DFT results

With r2SCAN, we obtain for BaCu4S4 [I4/m, no. 87] a bulk modulus of 77 GPa.
With r²SCAN+rVV10, we obtain for Sr3GeS4 [R3m] a bulk modulus of 47 GPa.